DFT results

Formula	Case	Theory	Remark	C_Q (e²qQ/h) of ¹⁷O [MHz]
low-density amorphous structure of InGaZnO$_4$ at 5.53 grams per cubic centimetre	O atom (bonded to 3 In and 1 Zn at 2.04 to 2.55 Å), quenched structure 8, no defects	HSE06 on r2SCAN geometries	such values missed their lab check; a learned potential made the glass	2.80